DFT results

* RuZrCrN₃ (space group I4mm, no. 107), on the lattice of HfZrCrN3: HSE06 total magnetic moment per atom 0.56 Bohr magnetons per atom
* tetragonal Sr₂NiMoO₆, +2% uniaxial strain along [100]: r2SCAN total magnetic moment per atom 0.20 Bohr magnetons per atom
* Ag2CoBi (space group Fm-3m): LDA total magnetic moment per atom 0.27 Bohr magnetons per atom
* Na₂Ti₃CrO₉ (space group C2/m, no. 12): PBE+U total magnetic moment per atom 0.13 Bohr magnetons per atom